formula  symmetry  system  method  remark  substitution energy [eV]
AgInTe2  I-42d  Cd substituting for In, 1 in 8  PBEsol  doubtful  0.27
D019 Ti3In  P63/mmc  Sn substituting for In, 1 in 6  HSE06  -  -0.78
ordered AlAs0.5Sb0.5  C2/m, No. 12  antimony-site silicon (Si(Sb)), 1 in 18  optPBE-vdW  doubtful: it includes the strain energy of another functional's geometry  0.63
ordered CoAs0.25Sb0.75  Pmm2, No. 25  arsenic-site bismuth (Bi(As)), 1 in 4  PET-OMAD-S (machine-learned potential)  -  0.78
Zr6CuGa2  P31m  Sn substituting for Ga, 1 in 12  HSE06  doubtful: the cells may differ in a second way, such as a distortion that only some of them made, so their differences needn't come from the stated change  -0.34
Heusler FeCo2Ge  Fm-3m  As substituting for Co, 1 in 16  r²SCAN  -  3.63
aluminium diboride (AlB2)  P6/mmm, No. 191  aluminum-site silver (Ag(Al)), 1 in 24  SG4  doubtful  1.93
PRuTi  P31m, No. 157  phosphorus-site arsenic (As(P)) (next to 6 Ru and 3 Ti), 1 in 9  MACE-MPA-0 (machine-learned potential)  -  0.96
CaGePdZn2  C2, No. 5  zinc-site aluminum (Al(Zn)) (5-fold site), 1 in 10  PBEsol  -  -0.36
Ca2Cu3Ga4Zn  P-4m2, No. 115  gallium-site tin (Sn(Ga)) (site 3 of 3), 1 in 16  SevenNet-l3i5 (machine-learned potential)  -  0.05
Ir3La2Mn  R-3m, No. 166  iridium-site platinum (Pt(Ir)), 1 in 12  r2SCAN+rVV10  doubtful: it includes the strain energy of another functional's geometry  -0.66
Au2IrSc  P4/mmm, No. 123  scandium-site lanthanum (La(Sc)), 1 in 8  PET-OMat-S (machine-learned potential)  -  0.90
Ba2BiO6Sc  R-3, No. 148  oxygen-site chlorine (Cl(O)), 1 in 18  WC  doubtful: it includes the strain energy of another functional's geometry  1.30
BaCd2  Imma, No. 74  barium-site strontium (Sr(Ba)), 1 in 8  PET-OMat-S (machine-learned potential)  -  0.02
AlPt7  Fm-3m, No. 225  aluminum-site mercury (Hg(Al)), 1 in 4  r2SCAN+SOC  -  2.32
Hf2IrTa  P4/mmm, No. 123  iridium-site nickel (Ni(Ir)), 1 in 8  r²SCAN  -  1.17
baddeleyite-type TiO2  P21/c  Lu substituting for Ti, 1 in 8  HSE06  doubtful: it includes the strain energy of another functional's geometry  2.54
Ba2LaTaO6  R-3  K substituting for La, 1 in 4  mBEEF  doubtful: it includes the strain energy of another functional's geometry  9.13
Ti5V7  P-3m1  Ta substituting for Ti (next to 6 V), 1 in 15  SG4  doubtful: it includes the strain energy of another functional's geometry  -0.32
AgTi2  I4/mmm, No. 139  silver-site antimony (Sb(Ag)), 1 in 9  OFR2  doubtful: it includes the strain energy of another functional's geometry  -0.63
GaZn2  I4/mmm, No. 139  gallium-site indium (In(Ga)), 1 in 9  r²SCAN  -  0.24
O9Te4  R-3, No. 148  tellurium-site iodine (I(Te)) (6-fold site), 1 in 8  SevenNet-l3i5 (machine-learned potential)  doubtful: it includes the strain energy of another functional's geometry  2.98
AuCu  P-3m1  Ag substituting for Cu, 1 in 18  r²SCAN  -  -0.11
Ag3Al4Sr2Zn  C222, No. 21  silver-site gold (Au(Ag)) (4-fold site), 1 in 9  LDA  doubtful: it includes the strain energy of another functional's geometry  -0.93